Crystal, Symmetry, Case, Method, Remark, Highest optical phonon frequency at Γ [cm-1]
InNa3Cl6, R-3, -, PET-OMAD-S+D3(BJ) (machine-learned potential), without LO-TO splitting, 283
AlMoNbC, P-3m1, -, PET-OMAD-S (machine-learned potential), without LO-TO splitting, 667
PdPt2Fe, Pmmm, -, r2SCAN, without LO-TO splitting, 209
Ga2In3N2As3, Cm, -, MACE-MPA-0 (machine-learned potential), without LO-TO splitting, 475
NiPt7Ge4, C2/m, -, SevenNet-l3i5 (machine-learned potential), without LO-TO splitting, 219
InIr4Y2Ge3, P-4m2, -, PET-OMat-S (machine-learned potential), without LO-TO splitting, 288
Sn2GeZnSe4, Pm, -, rVV10, without LO-TO splitting, 207
Ni3Nb2Si4, P-3m1, -, MACE-MPA-0 (machine-learned potential), without LO-TO splitting, 326
Ir3Ni5, Cmmm, -, MACE-MPA-0 (machine-learned potential), without LO-TO splitting, 233
GaYF6, Fm-3m, -, LDA, without LO-TO splitting, 671
HSbS2, C2/m, -, rev-vdW-DF2, without LO-TO splitting, 2483
Na2TeCl4Br2, I4/mmm, -, PET-OMAD-S (machine-learned potential), without LO-TO splitting, 289
SnSi3O8, C2, -, MACE-MPA-0 (machine-learned potential), without LO-TO splitting, 1141
UCo2In, Fm-3m, -, PBEsol, without LO-TO splitting, 172
C8H6N2S6, P21/c, at 1 GPa, PET-OMat-S+D3(BJ) (machine-learned potential), without LO-TO splitting, 3104
VTi8, I4/mmm, -, PET-OMat-S (machine-learned potential), without LO-TO splitting, 221